With r2SCAN+rVV10, against HSE06's band edges, we obtain for Si on P's site in SnPOF7 [Pbca] a donor energy level below the bottom of the conduction band of 5.92 eV, a classical barrier for nonradiative carrier capture of 0.28 eV and an acceptor-related emission peak energy of 1.76 eV.

Calculations on an Ag interstitial in tetragonal In2SbAs [P-4m2, No. 115] with a hydrogen-like model (on r2SCAN+rVV10's band mass) (remark: a hydrogen-like estimate) yield a donor energy level below the bottom of the conduction band of 0.00 eV and an ionisation energy of the defect's deepest level with respect to the closer band edge of 0.00 eV.

With r2SCAN, against HSE06's band edges, we obtain for Cr incorporated on the Ge sublattice in tetragonal Mg2SnGeP4 [I-4, No. 82] a donor energy level below the bottom of the conduction band of 2.13 eV, a defect acceptor level above the valence band edge of 1.38 eV and an ionisation energy of the defect's deepest level with respect to the closer band edge of 0.89 eV.

With r2SCAN, against HSE06's band edges, we obtain for Cr incorporated on the B sublattice in orthorhombic magnesium heptaboride [Imma, No. 74] a donor energy level below the bottom of the conduction band of 0.51 eV, a defect acceptor level above the valence band edge of 2.10 eV, an ionisation energy of the defect's deepest level with respect to the closer band edge of 0.86 eV, a defect luminescence band maximum of 0.97 eV and a classical barrier for nonradiative carrier capture of 0.71 eV.